First-principles data

[r2SCAN meta-GGA] TiCo2Rh [P4/mmm, #123]: DOS near EF (about ±0.4 eV) = 1.122 states/eV per atom, VRH shear modulus G = 127.6 GPa, VRH Young's modulus = 325.4 GPa, c11 = 354.2 GPa, c12 = 196.1 GPa, c13 = 180.7 GPa
[WC] K2TaNbO6 [R3m, #160], superlattice with a 1 + 1 repeat: 50th-percentile optical transition energy = 5.972 eV